Computed values

A (10-10)-oriented surface of CoAl5 [P-3m1, #164] (4.9 Å slab) was studied in DFT-r2SCAN, where its work function equals 4.20 eV.
A neutral gallium interstitial in BaGaP2O8 [P-3, #147] (36-atom supercell, referenced to the pure elements) was studied in DFT-r2SCAN, where its defect formation energy equals -6.60 eV.